Crystal  Symmetry  Case  Functional  Remark  Result
SrCaRu2O6  Imm2  -0.75% uniaxial strain along [100]  PBEsol  -  density of states N(E) averaged over approximately E_F ± 0.2 eV 0.539 states/eV per atom; spin polarization around the Fermi energy -23.63 %; largest single-site spin moment (m_max) 0.955 μB; total energy per atom referenced to zero strain 0.415 meV per atom; longitudinal stress in uniaxial tension (+) or compression (−) -1.434 GPa
tungsten molybdenum nitride W2MoN3  Amm2  +1% isotropic strain within the (001) plane  r2SCAN  -  density of states N(E) averaged over approximately E_F ± 0.2 eV 0.520 states/eV per atom; avg. in-plane stress (+ = tension) 7.785 GPa
Al4N3As  Amm2  -  PBE  -  density of states N(E) averaged over approximately E_F ± 0.2 eV 0.097 states/eV per atom
MoTiS2Te2  P-6m2  -0.75% isotropic strain within the (0001) plane  LDA  -  density of states N(E) averaged over approximately E_F ± 0.2 eV 0.657 states/eV per atom; largest single-site spin moment (m_max) 0.000 μB
γ-TiCu  P4/nmm  at 6 GPa  r2SCAN  -  density of states N(E) averaged over approximately E_F ± 0.2 eV 0.559 states/eV per atom; Fermi-surface average of v_F 4.094 10⁵ m/s
lanthanum ruthenium silicide LaRu3Si2  P6/mmm  +2% isotropic strain within the (10-10) plane  PBEsol  -  density of states N(E) averaged over approximately E_F ± 0.2 eV 0.982 states/eV per atom; total energy per atom referenced to zero strain 12.35 meV per atom; avg. in-plane stress (+ = tension) 5.766 GPa
W2In2BC  Amm2  -  LAK  -  density of states N(E) averaged over approximately E_F ± 0.2 eV 0.403 states/eV per atom
hafnium vanadium nitride HfVN2  P4/mmm  -  PBE  not the ground state  density of states N(E) averaged over approximately E_F ± 0.2 eV 0.706 states/eV per atom; Fermi-surface average of v_F 3.764 10⁵ m/s; spin polarization around the Fermi energy 46.85 %; largest single-site spin moment (m_max) 1.228 μB
alpha-Sn  Fd-3m  -  PBEsol+SOC  doubtful  density of states N(E) averaged over approximately E_F ± 0.2 eV 0.090 states/eV per atom
lithium thallium tin antimonide LiTlSnSb2  P-4m2  -  PBEsol  -  density of states N(E) averaged over approximately E_F ± 0.2 eV 0.318 states/eV per atom
CoAl7  P-6m2  -  rSCAN  -  density of states N(E) averaged over approximately E_F ± 0.2 eV 0.391 states/eV per atom; spin polarization around the Fermi energy -14.22 %; largest single-site spin moment (m_max) 0.874 μB
magnesium chromium oxide MgCrO3  Pm-3m  cell parameters taken from MgVO3  PBEsol  -  density of states N(E) averaged over approximately E_F ± 0.2 eV 0.767 states/eV per atom; spin polarization around the Fermi energy 83.04 %; largest single-site spin moment (m_max) 1.732 μB